Crystal & System & Functional & Remark & Spacing between cation layers 1 and 2 (counted from the surface, mean of both faces) [Å] & Spacing between cation layers 2 and 3 (counted from the surface, mean of both faces) [Å] & Spacing between cation layers 3 and 4 (counted from the surface, mean of both faces) [Å] & Spacing between cation layers 4 and 5 (counted from the surface, mean of both faces) [Å] \\
\hline
m-ZrO2 (110) slab in vacuum (P21/c, 8 cation layers) & with 3 HF taken up on each face per 39 Å² cell & r2SCAN+rVV10 & not checked against measurements & 1.587 & 2.069 & 1.557 & 2.092 \\